First-principles data

With hybrid DFT (HSE06), we obtain for Pb(In) in AuCu3In (C2/c) (1 out of 6) an electronic density of states near the Fermi level (within about 0.4 eV) of 0.225 states/eV per atom.

With DFT (r2SCAN), we obtain for CaMgIn (P4/nmm) an electronic density of states near the Fermi level (within about 0.4 eV) of 0.471 states/eV per atom.

With DFT (PBEsol), we obtain for TlInAs2P4Se12 (P1) a hole effective mass (harmonic mean over directions) of 0.537 mₑ and a mixing enthalpy with respect to P21 TlAsP2Se6 and P21 InAsP2Se6 of 0.186 meV/atom.

With DFT (PBEsol), we obtain for B(Ge) (site 4 of 5) in SnGe9 (Cm) (1 out of 27) a length of lattice vector a of 6.968 Å, a b-axis length of 20.18 Å, a c of 4.023 Å, an average distance from the dopant site to its 4 nearest neighbors of 2.133 Å and a change in average atomic volume of -3.605 %.

Calculations on TiMoAlC(11-20) (P63mc) (7.5 Å thick) with hybrid DFT (HSE06) yield a work function of 3.60 eV.

With hybrid DFT (HSE06), we obtain for Va(Sn)[0] (site 3 of 3) in Pb4Sn3Se2Te5 (Cm) (42 atoms per supercell) a theoretical largest gap near EF of 0.469 eV and a theoretical electronic gap between occupied and empty levels of 0.000 eV.

With AM05, we obtain for Ta3WC3 (R3m) an electronic density of states near the Fermi level (within about 0.4 eV) of 0.402 states/eV per atom.

Calculations on a neutral Al-on-W antisite in W2Al5 (P4/mbm) (42-atom cell) with vdW-DF-cx yield an electronic density of states near the Fermi level (within about 0.4 eV) of 0.383 states/eV per atom.